{"compound": "K2BeO2", "space_group": "P21/c", "system": "N substituting for O (next to 1 Be), 1 in 16", "method": "r²SCAN", "net spin magnetization integrated over the cell [μB]": 1, "largest atomic spin magnetic moment [μB]": 0.497}
{"compound": "Ca2BiTaO6", "space_group": "R-3, No. 148", "system": "Zr_{Bi}, substituted fraction x = 1/4", "method": "MS-B86bl", "remark": "doubtful", "net spin magnetization integrated over the cell [μB]": 0.417, "largest atomic spin magnetic moment [μB]": 0.036}
{"compound": "CuGa4AlTe8", "space_group": "P-42m, No. 111", "system": "Si_{Ga}, substituted fraction x = 1/8", "method": "PBEsol", "remark": "doubtful", "net spin magnetization integrated over the cell [μB]": 0.135, "largest atomic spin magnetic moment [μB]": 0.013}
{"compound": "RuIr3Co3", "space_group": "P6_3/m, No. 176", "system": "Cu_{Ru}, substituted fraction x = 1/4", "method": "r²SCAN", "remark": "doubtful", "net spin magnetization integrated over the cell [μB]": 28.68}
{"compound": "Fr4TeO5", "space_group": "I4", "system": "Nb substituting for Te, 1 in 4", "method": "r2SCAN+D3(BJ)-ATM", "net spin magnetization integrated over the cell [μB]": 1}
{"compound": "Ge7Si", "space_group": "Pm, No. 6", "system": "V_{Ge}⁰ (site 2 of 7), 32 atoms/cell", "method": "AM05", "remark": "doubtful: the moment doesn't fit the electron count, so bands are partly filled on this k-mesh", "net spin magnetization integrated over the cell [μB]": 0.515, "largest atomic spin magnetic moment [μB]": 0.094}
{"compound": "BaUSi2O8", "space_group": "Cmcm", "system": "Sb substituting for Si, 1 in 4", "method": "r²SCAN", "net spin magnetization integrated over the cell [μB]": 1, "largest atomic spin magnetic moment [μB]": 0.186}
{"compound": "LiSr2CuO4", "space_group": "P4/mmm", "system": "neutral Cu-on-Li antisite, 32-atom cell", "method": "vdW-DF2", "remark": "doubtful", "net spin magnetization integrated over the cell [μB]": 0.222, "largest atomic spin magnetic moment [μB]": 0.078}
{"compound": "Ca2CrTaO6", "space_group": "C2/m, No. 12", "system": "V_{Ca}⁰, 40 atoms/cell", "method": "SOGGA11", "remark": "not the ground state", "net spin magnetization integrated over the cell [μB]": 10, "largest atomic spin magnetic moment [μB]": 2.320}
{"compound": "In3Ga3SSe5", "system": "Zn_{Ga} (next to 1 In, 2 S and 1 Se) in a sheet, substituted fraction x = 1/9", "method": "r²SCAN", "net spin magnetization integrated over the cell [μB]": 1, "largest atomic spin magnetic moment [μB]": 0.140}
{"compound": "BeCd3S2Te2", "space_group": "R3m, No. 160", "system": "V_{Be}⁰, 32 atoms/cell", "method": "HSE06", "remark": "doubtful", "net spin magnetization integrated over the cell [μB]": 2}
{"compound": "LiIO3", "space_group": "P3, No. 143", "system": "Co_{Li}, substituted fraction x = 1/6", "method": "WC", "net spin magnetization integrated over the cell [μB]": 2, "largest atomic spin magnetic moment [μB]": 1.848}